Computed values

amorphous ternary oxide containing indium and gallium in a mole ratio of 1 to 5, O atom (bonded to 1 In and 2 Ga; 3.97 Å from the defect) at interstitial H (charge +1; as a hydroxyl; nearest metals Ga at 2.4 Å, Ga at 2.5 Å, In at 2.5 Å, Ga at 2.7 Å and Ga at 3.3 Å); HSE06 on r2SCAN geometries (remark: such values missed their lab check; a learned potential made the glass); ¹⁷O QCC (C_Q) 6.23 MHz
4H-carborundum, (Ga_Si + P_C) complex, 4H structure, net charge 0, at the C position with 4 Si atoms 1.89 Å away and the Si position with 4 C atoms 1.89 to 1.90 Å away; DFT (r2SCAN); mean QTAIM charge q(C) of 2 atoms 2.4 Å from the centre of the defect -2.54 e; net Bader charge of one carbon atom located 2.5 Å from the centre of the defect -2.53 e; mean QTAIM charge q(Si) of 3 atoms 2.7 Å from the centre of the defect 2.72 e; mean QTAIM charge q(Si) of 2 atoms 3.2 Å from the centre of the defect 2.77 e; mean QTAIM charge q(Si) of 2 atoms 3.6 Å from the centre of the defect 2.79 e; mean QTAIM charge q(Si) of 2 atoms 3.8 Å from the centre of the defect 2.78 e
α-Al2O3 (space group R-3c), N on O's site next to a vacancy of O, net spin 0 μB at charge +3 and 1 μB at charge +2, in a metastable form at charge +2; HISS (remark: it has rearranged away from the named sites; a lower electronic state was found; such values missed their lab check); relaxation energy in charge state +3, from the equilibrium geometry of charge state +2 3.26 eV; relaxation energy in charge state +2, from the equilibrium geometry of charge state +3 4.97 eV
atomic I on F-precovered Rh(111) (9.9 F/nm²), periodic surface cell of 1.01 square nanometres; optB88-vdW//rev-vdW-DF2 (remark: the same calculation in rev-vdW-DF2 missed its lab check on clean surfaces); surface binding energy of the adsorbate, Eb (negative if bound) -2.88 eV; coverage-induced change in adsorption energy from the clean surface (positive if weaker) 0.43 eV
Ti(CH₃)₂I₂ + Al(CH₃)₃ → Ti(CH₃)₃I + Al(CH₃)₂I (gas-phase ligand exchange); r2SCAN-D4//ωB97X-D3(BJ) (remark: not checked against measurements); ΔH of reaction at 298 K 21.0 kJ/mol
Si-H cleavage reaction between the F⁻ anion and silicon in aqueous media (cluster model: SiH(SiH₃)₂-H), no extra explicit H2O, [etchant] = 1 M, associative mechanism; ωB97M-V/C-PCM//B3LYP-D4 (remark: this method missed its lab check; no saddle was found, so a constrained structure stands in for it; in ωB97M-V/SMD it lies below a neighboring minimum, so is no barrier from that side; with so few waters the separated reactants lie too high, so the etchant seems too reactive); G_rel(TS2) at 25 °C (Si–H bond rupture, isolated reactants = 0) 57.9 kJ/mol
gas-phase conversion of Al(N(CH₃)₂)3 to Al(N(CH₃)₂)2(SiH₃) by Si₂H₆ with elimination of SiH₃N(CH₃)₂; ωB97M-V//ωB97X-D3(BJ) (remark: not checked against measurements); ΔH of reaction at 298 K 27.2 kJ/mol; ΔG_rxn (100 °C, 1 bar) 13.5 kJ/mol; ΔG_rxn (200 °C, 1 bar) 10.3 kJ/mol; ΔG_rxn (300 °C, 1 bar) 7.1 kJ/mol; ΔG_rxn (400 °C, 1 bar) 4.1 kJ/mol
diffusive transport of tungsten in the bulk of iridium; RPBE (remark: the same calculation in r2SCAN missed its lab check); activation energy of diffusion, Ea, with any defect formation energy included 4.58 eV
interstitial H near the HfO₂–InAs(001) interface (In-terminated InAs), 1.3 Å into the InAs from interface 1, the upper cation-terminated (001) face of InAs against HfO2, bonded to 1 O at charge +1, bonded to 1 O at charge -1; hybrid DFT (HSE06) (remark: one site in one model; one charge is only metastable; the H stays a proton, with its electrons on the stack's own atoms; its depth differs with its charge; this method missed its lab check); (+1/-1) charge transition level above the VBM of InAs 0.96 eV; EC − Et (+1/-1, InAs) -0.72 eV; +1/-1 CTL referenced to the VBM of amorphous HfO₂ 3.44 eV; thermodynamic transition level (+1/-1), energy below the conduction band minimum of amorphous HfO₂ 2.12 eV; (0/-1) charge transition level above the VBM of InAs -0.60 eV; EC − Et (0/-1, InAs) 0.84 eV
amorphous In-Ga oxide (In:Ga = 3:1), O atom (of a hydroxyl; neighbours Ga at 2.00 Å (which has 6 O), In at 2.14 Å (6 O); H at 0.979 Å; 0.98 Å from the defect) at interstitial H (charge +1; as a hydroxyl; nearest metals Ga at 2.5 Å, In at 2.5 Å, Ga at 2.7 Å, In at 2.7 Å and Ga at 3.0 Å); DFT (r2SCAN) (remark: not checked against measurements; a learned potential made the glass; includes a lasting rearrangement of the glass; without the cell's charged background, about 0.2 eV higher per unit of positive charge; with the core hole its sign may differ); initial-state contribution to the O 1s binding energy shift from the average over O atoms in the defect-free film 0.68 eV; initial-state O 1s core-level shift (CLS) from the same atom's binding energy in the pristine structure 0.83 eV
OsAl (space group Pm3̄m, #221), chemical (antisite) disorder, LRO parameter η = 0.75 (η = 1 perfectly ordered, η = 0 random), spins initialized parallel; LDA on PBEsol geometries (remark: relaxed without spin); g(EF), electronic density of states per atom at the Fermi level 0.56 states/(eV atom); excess energy per atom over the defect-free crystal 0.114 eV atom⁻¹
the gas-phase ion-pair formation e⁻ + TeCl(NiPr2) → TeCl⁻ + NiPr2⁺ (rearranged) + e⁻; r2SCAN-D4//ωB97X-D3(BJ) (remark: not checked against measurements); thermochemical onset at 0 K 4.31 eV
2H-WSe₂ (P63/mmc) with a substitutional Br_Se density of 5.0×10²⁰ cm⁻³ (1.56% of the Se sublattice), layered bulk, neutral dopants in a periodic supercell, undoped r2SCAN+rVV10 lattice parameters, without SOC; r2SCAN on r2SCAN+rVV10 geometries (remark: not checked against measurements); root-mean-square matrix element for electron scattering by dopants, multiplied by the cell volume, at wavevector transfer 1.10 Å⁻¹ and 0.02 eV from the band edge 42 eV Å³
InP(110) clean surface, reaction Bi (adatom) + P (top layer) → Bi (top layer) + P (adatom) (incorporation of an adatom), 1.47 nm² simulation cell; r2SCAN+rVV10; mean Bi–host bond length (Bi as an adatom) 3.00 angstrom; bond length averaged over the top-layer Bi atom's bonds to the host lattice 2.87 angstrom
pristine Cu(111) surface, reaction AlMe2(OiPr) → AlMe(OiPr)* + Me* (dissociative adsorption), 0.88 nm² simulation cell; RPBE//r2SCAN+rVV10 (remark: not checked against measurements); pre-reaction adsorption energy, negative when bound 0.36 eV; E(product) − E(separated reactants) 0.60 eV
germanium-I, (B_Ge + Bi_Ge) complex, at the measured lattice, charge 0, atom: Bi with 1 B at 2.41 Å and 3 Ge at 2.70 Å, part of the defect; PBEsol ΔSCF on r2SCAN geometries (remark: such values missed their lab check, which had only other elements; one k-point can split like atoms by about 0.3 eV; the frozen core may make Bi's shifts too large); Bi 4f BE shift referenced to the bismuth-on-germanium defect with charge +1 -0.21 eV
bare m-ZrO₂(1̄11) surface, surface Zr atom (bonded to 6 O and H; 1.3 Å below the adsorbate-free surface's top heavy atom) beside intact adsorbed trisilylamine, adsorption density 0.75 nm⁻²; r2SCAN ΔSCF on r2SCAN+rVV10 geometries (remark: its lab check passed, but had no case like this; its calibration, in a metal, may not carry over; at best metastable, as a reacted form is lower; less sure for a transition metal in a compound); binding energy Eb of the zirconium 3d5/2 level with respect to the vacuum level of the surface without adsorbates (calibrated to one measured line) 186.68 eV
H_Al in RuAl(100) (Al termination, depth 2.8 Å), including vacancy formation, with H sitting at the side of the vacancy; RPBE on rescaled rev-vdW-DF2 geometries (remark: the same calculation in rev-vdW-DF2 missed its lab check on pure metals); substitutional energy of H in place of Al (H from ½ H₂ gas, Al to bulk Al) 3.75 eV; energy change on moving the impurity to this site from an equivalent site 5.8 Å below the surface -0.19 eV
hydroxylated monoclinic HfO2(-111), with 2.3 terminal OH and 2.3 bridging OH per nm², ordered monolayer of the aminosilane C16H37NSi (O-H* + R-SiMe2(NMe2) → O-SiMe2R* + HNMe2, R = dodecyl), 2.29 molecules per nm², 1 per cell; rev-vdW-DF2 (remark: this kind of calculation missed its lab check); height of the monolayer's topmost atom above that of the uncoated surface, excluding hydrogen atoms 8.3 angstrom
the gas-phase dissociation GaCl(NMe2)⁺ → GaCl + NMe2⁺ (rearranged); ωB97M-V//ωB97X-D3(BJ) (remark: not checked against measurements; the ion is at best metastable); D(0 K) -0.72 eV
clean (100)-oriented MgO surface, C atom (bonded to 3 H and C; one of 4 alike) of intact adsorbed Si(OEt)4, adsorption density 0.71 nm⁻²; PBEsol ΔSCF on r2SCAN+rVV10 geometries (remark: not checked against measurements); C 1s XPS binding-energy shift relative to C bonded to 3 H and C in gaseous TEOS -0.81 eV
tungsten monocarbide (space group P6̄m2, #187), WC prototype, [101̄1] tensile loading, all other stresses zero; DFT (PBEsol); true axial stress σt under 13.8% tensile strain 48.9 GPa; true axial stress σt under 15% tensile strain 47.2 GPa
moly disilicide (space group P6₂22, #180), cleavage along the (0001) plane, C40, Mo–Si/Mo–Si cleavage, interplanar distance 2.19 Å at the cut; RPBE on rescaled r2SCAN geometries (remark: not checked against measurements; treated as a metal, though r2SCAN gives it a small gap); work of cleavage into two relaxed (1×1) surfaces 3.72 J/m2; rigid W_sep (both faces together, unrelaxed) 4.09 J/m2; rigid-block cohesive strength estimated at the separation of maximum traction in r2SCAN 32.6 GPa
a-SiO₂ (4.1 OH/nm²), band of the Hf-N stretch of N bonded to two C and Hf (one mode per cell) at the reacting site after the step (O)2Hf(NEtMe)2* + H2O → (O)2Hf(NEtMe)(OH)* + HNEtMe (earlier: Hf(NEtMe)4 binds at O-H and loses NEtMe as HNEtMe, then the grafted group loses NEtMe as HNEtMe to another O-H), slab model with a cell area of 1.5 nm²; DFT (PBEsol) (remark: not checked against measurements; one small patch, and a learned potential made the glass; the product may have lower forms; less sure, as it couples to atoms that were held); infrared intensity I⊥ (per cell, field perpendicular to the surface plane) 0.0 km/mol